crystal & case & method & Wiberg bond order (WBO) of the aluminum–nitrogen bond to the leaving group & net atomic charge of the aluminum centre from intrinsic atomic orbitals [e] & IAO atomic charge on the departing N atom [e] \\
\hline
intermediate minimum along the reaction coordinate for Al–N scission by H$_3$PO$_4$ in the water-solvated AlN model cluster AlF$_2$(H$_2$O)-NHAl(OH)$_2$(H$_2$O) & 3 further explicit waters, etchant at 1 mol/L, a path on which the metal first binds the new group; at this point: with the bond whole and a new group other than water on the metal & ωB97M-V/SMD//B3LYP-D4 & 0.40 & 1.48 & -1.04 \\